First-principles data

Y₈AsP₃Te₄ [R3̄m, no. 166] by HSE12s => density of states within about 0.4 eV of the Fermi level 0.317 states/eV per atom
Sc₉ZrAl₂ [P4/mmm, no. 123] by BEEF-vdW => density of states within about 0.4 eV of the Fermi level 1.337 states/eV per atom
RuAl₅ [I4/mcm, no. 140], Si_{Al} center (2-fold site), 10% Si-doped by TM => density of states within about 0.4 eV of the Fermi level 0.389 states/eV per atom
Ba₂InGa₇ [P4̄m2, no. 115], neutral In_{Ga} center (site 2 of 5), 30 atoms per supercell by hybrid DFT (HSE06) => density of states within about 0.4 eV of the Fermi level 0.227 states/eV per atom
PdAl₄Si [I4₁/amd, no. 141], neutral V_{Al} center, 48 atoms per supercell by DFT (r2SCAN) => density of states within about 0.4 eV of the Fermi level 0.254 states/eV per atom
USi3 [Pm-3m], Y substituting for U, 1 in 8 by DFT (r2SCAN) => density of states within about 0.4 eV of the Fermi level 0.701 states/eV per atom
Hf₄S₄SeTe₃ [P3m1, no. 156], Br_{S} center (site 2 of 4), site fraction 1/12 by r2SCAN+D3(BJ) => density of states within about 0.4 eV of the Fermi level 0.300 states/eV per atom
NbPt₃Ni₈ [P3m1, no. 156] by BEEF-vdW => density of states within about 0.4 eV of the Fermi level 1.276 states/eV per atom, spin polarisation near the Fermi level -33.76 %, largest spin moment on one atom 0.536 μB
L12 AuCu₃ [Pm3̄m, no. 221], Pb_{Au} center, site fraction 1/8 by hybrid DFT (HSE06) => density of states within about 0.4 eV of the Fermi level 0.221 states/eV per atom
MgSn2 [R32], neutral Sn vacancy (next to 4 Mg and 8 Sn), 24-atom cell by hybrid DFT (HSE06) => density of states within about 0.4 eV of the Fermi level 0.434 states/eV per atom
HfTiN [P3m1, no. 156], neutral Tiᵢ center, 27 atoms per supercell by DFT (r2SCAN) => density of states within about 0.4 eV of the Fermi level 0.469 states/eV per atom
TaMnB₄ [P6/mmm, no. 191] by SOGGA => density of states within about 0.4 eV of the Fermi level 0.293 states/eV per atom, largest spin moment on one atom 2.011 μB